{"formula": "bixbyite yttria", "case": "vacant oxygen site, charge -1, spin 1/2, about C1 symmetry, nucleus: Y with 6 O at 2.25 to 2.34 Å, 3.85 Å from the atom with the most spin", "xc": "PBEsol on HSE06 geometries", "remark": "hardly checked against measurements for such a metal; the orbital term is left out, and may be large; the isotropic part lacks core polarization", "⁸⁹Y Fermi contact coupling a_iso [MHz]": -11.6, "Y-89 axial HFCC b (A∥ = a_iso + 2b) [MHz]": -0.75}